{"compound": "trigonal Ga2NAs", "space_group": "P3m1", "method": "PET-OMAD-S (machine-learned potential)", "enthalpy of formation [eV/atom]": -0.11}